First-principles data

amorphous-phase InGaZnO4, Ga atom (with a share of the trapped electrons; neighbours O at 1.88, 1.91 and 1.93 Å; nearest metal Ga at 2.70 Å; 3.1 Å from the defect) at interstitial H (charge -1; as a hydroxyl; nearest metals Zn at 2.6 Å, Zn at 2.7 Å, In at 2.7 Å, Ga at 3.1 Å and Ga at 3.3 Å) | r2SCAN ΔSCF (remark: not checked against measurements; a learned potential made the glass; metals trap two of the electrons, and in HSE06 such forms are almost never as stable as charge +1; includes a lasting rearrangement of the glass; without the cell's charged background, about 0.2 eV higher per unit of positive charge) | Ga 2p chemical shift in binding energy, referenced to the average of all Ga sites in the defect-free film: -0.73 eV